First-principles data

crystal & case & theory & remark & E$_t$ − E$_V$ (0/-2, o-Hf$_{0.5}$Zr$_{0.5}$O$_2$) [eV] \\
\hline
O vacancy with 2 La in place of Hf and Zr beside it near the interface of orthorhombic Hf0.5Zr0.5O2(100) on amorphous SiO2 & at a depth of 0.3 Å in orthorhombic Hf$_{0.5}$Zr$_{0.5}$O$_2$, measured from interface 1 & DFT-r2SCAN & one site in one model; the same calculation in HSE06 missed its lab check & 4.02 \\